First-principles data

r2SCAN+rVV10 run on amorphous Al₂O₃ surface with OH at an areal density of 7.2 nm⁻², Cl atom (bonded to 3 F) of intact adsorbed ClF3, coverage 0.90 per nm² (remark: one small patch, and a learned potential made the glass; the surface is metastable, as it has a lower form; at best metastable, as a reacted form is lower) finished: shortest bond length Cl-F = 1.71 Å, longest bond length Cl-F = 1.91 Å, height above the adsorbate-free surface's top heavy atom = 0.0 Å